Calculated properties

| Formula | System | Theory | Remark | Result |
|---|---|---|---|---|
| otherwise bare GaN(101̄0) | reaction N2H4(g) + H* → N2H3* + H2(g) (exchange with a surface group; the molecule's H atom bonds to the surface group's H atom, and the rest of the molecule stays on the surface) at a surface Ga atom, slab model with a 1.32 nm² lateral cell | r2SCAN+rVV10 | - | H-H distance at the transition state (a bond that the reaction forms) 1.15 Å; N-H distance at the transition state (a bond that the reaction breaks) 1.20 Å; Ga-H distance at the transition state (a bond that the reaction breaks) 2.05 Å; lower bound on the transition state's imaginary frequency 1325 cm-1 |
| H-covered Si(001)-2×1 | reaction H* + H* → H2(g) (recombinative desorption) with one atom from each of two neighbouring top atoms that aren't dimerised (GeH-H and GeH-H), 2.36 nm² cell | r2SCAN+rVV10 | - | H-H distance at the transition state (a bond that the reaction forms) 0.77 Å; Ge-H distance at the transition state (a bond that the reaction breaks, shorter of two) 2.50 Å; Ge-H distance at the transition state (a bond that the reaction breaks, longer of two) 2.55 Å; lower bound on the transition state's imaginary frequency 424 cm-1 |
| (001)-(2×1) surface of Si with a Ge surface layer one atom thick, clean away from the reaction site | reaction H* + H* → H2(g) (recombinative desorption) at neighbouring atoms of two dimers in one row (Ge-H and Ge-H), slab model with a 2.36 nm² lateral cell | r2SCAN+rVV10 | - | H-H distance at the transition state (a bond that the reaction forms) 1.06 Å; Ge-H distance at the transition state (a bond that the reaction breaks, shorter of two) 1.81 Å; Ge-H distance at the transition state (a bond that the reaction breaks, longer of two) 1.83 Å; lower bound on the transition state's imaginary frequency 1014 cm-1 |
| NH₂/OH/NH-terminated amorphous Si₂N₂O (1.7, 3.4 and 3.4 groups/nm², respectively) | reaction N-H* + PH3 → N-PH2* + H2, 1.18 nm² of surface per supercell | r2SCAN+rVV10 | one patch of a glass that a learned potential made; the slab has a lower form | H-H distance at the transition state (a bond that the reaction forms) 1.86 Å; P-N distance at the transition state (a bond that the reaction forms) 1.87 Å; N-H distance at the transition state (a bond that the reaction breaks) 1.04 Å; P-H distance at the transition state (a bond that the reaction breaks) 2.01 Å; lower bound on the transition state's imaginary frequency 238 cm-1 |